α-Ga2O3 (R-3c) with Hf on 3.12% of the Ga sites (1.3×10²¹ cm⁻³), periodic array of neutral dopants, at the undoped r2SCAN lattice, no spin-orbit coupling; TASK on r2SCAN geometries (remark: not checked against measurements); average energy of the resonant Hf d level in the conduction band (VBM = 0) 7.04 eV; lower edge of the Hf d level in the conduction band relative to the VBM 6.94 eV; high-energy edge of the hafnium d level in the conduction band, measured from the top of the valence band 7.16 eV; fractional occupancy f of the Hf d resonance in the conduction band 0.0 %; degree of localisation on Hf of the Hf d level in the conduction band 65 %